First-principles data

Within SCAN+rVV10, ZrRu3Si2 [P-3m1] is found to have a formation energy of -0.79 eV atom⁻¹.
SnHgAg2S2TeSe [P1] was studied in DFT (PBEsol), where its formation energy equals -0.19 eV atom⁻¹.
V6B3C [Amm2] was studied in MS-B86bl, where its formation energy equals -0.70 eV atom⁻¹.
SrRuPb2O6 [R-3] was studied in SevenNet-l3i5 (machine-learned potential), where its formation energy equals -1.38 eV atom⁻¹.
Within optB86b-vdW, ZnPb3S3Se [R3m] is found to have a formation energy of -0.60 eV atom⁻¹.
ordered Cd0.8Mg0.2Se0.2Te0.8 [I-4m2] was studied in PET-OMAD-S (machine-learned potential), where its formation energy equals -0.50 eV atom⁻¹.
AgCNTe [Pnnm] was studied in DFT (PBEsol), where its formation energy equals 0.43 eV atom⁻¹.
Li2GeO3 [Cmc21] was studied in DFT (PBEsol), where its formation energy equals -2.05 eV atom⁻¹.